DFT results

Formula	Space group	System	Method	Remark	Result
La2Co2O3S2	I4/mmm	-	r²SCAN	not the ground state	ΔEf -2.24 eV atom⁻¹
hexagonal scandium monoselenide (ScSe)	P-6m2, hexagonal	-	HSE	doubtful: it includes the strain energy of another functional's geometry	ΔEf -1.68 eV atom⁻¹
RbK3Zn2As2H2	Pm	-3.6% uniaxial strain along [001]	HSE	-	calculated smallest direct gap 2.600 eV
DyNi2O6	P-31m	-	CHGNet 0.3.0 (machine-learned potential)	-	incompressibility 114 GPa